With transition-state theory on rev-vdW-DF2//r2SCAN+rVV10, we obtain for the reaction [C3H7O]* + HfCl4 → Cl* + [C3H7O]HfCl3* at a full inhibitor layer of isopropanol (bound by iPrOH → C3H7O* + ½ H2; 3.8 per nm²), less one molecule per cell, on bare Ru(0001) (1.57 nm² cell, gas at 10 Pa) (remark: not checked against measurements; a higher saddle may lie on the way; an unconfirmed saddle; with estimated vibrations) an Arrhenius activation energy for reaction from the adsorbed state (250 °C) of 0.25 eV, a log10 of the first-order rate constant for reaction of the adsorbed species, in s⁻¹, at 250 °C of 10.7, a log10 of the rate constant of the reverse reaction in s⁻¹ at 250 °C of 12.6 and a log10 of the forward turnover frequency in s⁻¹ at 250 °C, neglecting the reverse reaction of 4.1.
With r2SCAN, we obtain for rock-salt AlN co-doped with 8.33 at.% Mg and 8.33 at.% Hf (cation basis) (zero pressure, one Al40Mg4Hf4N48 SQS) (remark: not checked against measurements) an a-axis lattice parameter of 4.123 angstrom.
Calculations on WF6 on bare hex-La2O3(0001) (molecular adsorption, coverage 0.83 nm⁻²) with r2SCAN+rVV10 (remark: a bond of the surface opens) yield a shortest F-La bond length between adsorbate and surface of 2.50 angstrom, a shortest W-O bond length between adsorbate and surface of 1.77 angstrom and a largest-magnitude change in W-F bond length on adsorption (signed) of 0.286 angstrom.
Calculations on adsorbed SiI2OCH(CH3)2 on Si-terminated C54-TiSi2(111) with rev-vdW-DF2 yield a net adsorbate charge (Bader partitioning of the electron density) of -0.69 e, a ΔΦ upon adsorption (1 adsorbate per 1.36 nm²) of -0.16 eV and an ω_max of the adsorbate (harmonic) of 3026 cm^-1.
Calculations on RhCl3 adsorption on Si-terminated MnP-type RhSi(011), axes ordered b < a < c with rev-vdW-DF2 (remark: this method missed its lab check; some starts fell apart, so it may be short-lived) yield an adsorption energy ΔE_ads (exothermic negative) of -4.79 eV and a formation energy w.r.t. Rh(s) + HCl(g) + H2(g) of -2.14 eV.
With LDA, we obtain for Hf0.5Zr0.5O2 in the tetragonal P42/nmc phase (coherent with the (101) plane of the polar phase at -3% biaxial strain, in its own most stable orientation, one SQS supercell (Hf16Zr16O64)) (remark: not checked against measurements) a shortest axis of the pseudocubic unit cell of 4.847 angstrom, an intermediate edge length of the pseudocubic cell of 5.050 angstrom and a longest edge of the pseudocubic cell of 5.130 angstrom.
With LC-ωPBE-D3(BJ)/SMD//B3LYP-D4, we obtain for the aqueous cleavage of the Si-N bond of Si(NHSiH3)(NH2)2-NHSiH3 (a cluster model of silicon nitride) by HF (3 further explicit waters, etchant at 1 mol/L, an alternative to the lowest path found, associative path) (remark: this method missed its lab check; ωB97M-V's Si-N barriers are far below those from measured etch rates) a ΔG‡(25 °C, largest rise from reactants or any earlier minimum) of 61.7 kJ/mol.
With r2SCAN, we obtain for P substituting for Si at the (211) twin boundary in C11b MoSi2 (solute on the Si site 3.4 Å away from the interface plane, boundary area of 0.85 nm² per solute atom) (remark: not checked against measurements) a segregation energy relative to a substitutional site in bulk MoSi2 (negative = favorable segregation) of -0.07 eV.
Calculations on the encounter complex of RhCl(CO) and HI en route to the oxidative-addition product RhHClI(CO) in the gas phase (spin triplet) with PW6B95-D3(BJ)//ωB97X-D3(BJ) (remark: not checked against measurements) yield a H − H(separated reactants) at 298 K of -47.7 kJ/mol.
With r2SCAN+rVV10//rev-vdW-DF2, we obtain for decomposition of adsorbed CHNH2 to adsorbed NH2 and adsorbed CH on the Ni(111) surface (remark: the same calculation in rev-vdW-DF2 missed its lab check) an activation barrier relative to the adsorbed reactant of 0.88 eV.
Calculations on an O atom (neighbours In at 2.19 Å (which has 5 O), In at 2.21 Å (5 O), In at 2.23 Å (5 O), In at 2.32 Å (6 O); 2.64 Å from the defect) at an O vacancy (charge +1; the missing O was bonded to 2 In and 1 Zn; nearest metals Zn at 1.9 Å, In at 2.0 Å, In at 2.0 Å, Ga at 3.3 Å and Zn at 3.6 Å) in amorphous InGaZnO4 cooled from the melt at 3 K/ps with HSE06 on r2SCAN geometries (remark: a learned potential made the glass; this form is never the stable one in HSE06) yield a local s spin magnetization inside the PAW sphere of 0.013 electrons and a p spin population ρ_p inside the atom's PAW sphere of 0.070 electrons.
With r2SCAN+rVV10, we obtain for Pca2_1 Hf0.5Zr0.5O2:(Y,Ga) with 6.25% Y and 6.25% Ga on the cation sublattice and 3.12% charge-compensating V_O on the O sublattice (stress-free, one Hf14Zr14Y2Ga2O62 SQS, monodomain, 1 = long axis, 3 = polarization direction with fluorite as the nonpolar reference) an e33 (clamped-ion) of 0.53 C/m2, an e33 (internal-strain contribution) of -1.63 C/m2 and a clamped-ion C33 of 430 GPa.
With ωB97M-V//PBE0-D3(BJ), we obtain for the gas-phase reaction Si(NEtMe)4 + HF → SiF(NEtMe)3 + HNEtMe (remark: not checked against measurements) a 298 K reaction enthalpy of -90.0 kJ/mol, a Δ_rG (298 K, 1 bar) of -105 kJ/mol, a Δ_rG (500 K, 1 bar) of -115 kJ/mol and a Δ_rG (700 K, 1 bar) of -125 kJ/mol.
With r2SCAN+rVV10, we obtain for RuAl(110) + 16.0 Cl/nm² (adsorbed on the bare surface) (1.00 nm² surface cell) (remark: a rebuilt layer, which a real surface needn't reach; r2SCAN+rVV10's magnetism here may be an artefact) a Q_Bader (mean, before modification) of surface Ru that ends up bonded to 2 added Cl of -1.83 e, an average Bader charge on surface Ru atoms with 2 added Cl, after surface modification of -1.00 e, a mean Ru–Al back-bond length before modification, for back bonds that stay intact, surface Ru bonded to 2 of the added Cl of 2.577 angstrom and an average backbond length to Al after the modification for surface Ru bound to 2 of the added Cl (intact backbonds only) of 2.598 angstrom.
With DD-r2SCAN, we obtain for C_Si–H_i in β-silicon nitride (space group P6_3/m) (net magnetization 1 μB (q = -2), 0 μB (q = -3), metastable geometry for q = -2) (remark: one charge is never the lowest (negative U)) a ΔQ in the one-dimensional configuration coordinate diagram (-2/-3) of 4.39 amu^½ Å and a largest atom displacement on changing charge state, -2/-3 of 0.50 angstrom.
Calculations on an isolated slab with 8 metal-atom layers built from bulk P42/nmc ZrO2 in the (112) orientation (planes indexed using lattice constants 3.6, 3.6, 5.2 Å, after adsorption of 3 HF on each face of the 37 Å² cell) with one-shot HSE06 on r2SCAN+rVV10 orbitals and geometries (remark: not checked against measurements) yield a parent-crystal ΔE vs. bulk monoclinic (P21/c) of 96.6 meV per cation.